With r2SCAN, we obtain for the yttrium manganese nickel silicide Y2MnNi2Si5 (space group Ibam, no. 72) a formation energy per atom of -0.74 eV atom⁻¹.

Experimentally, Bi2Se3 (R-3m) has a Young's modulus of 70 GPa (360 nm film on c-plane sapphire, nanoindentation). With r²SCAN+D4, we obtain for orthorhombic Bi2Se3 a rigidity modulus of 12 GPa and an elastic modulus of 31 GPa.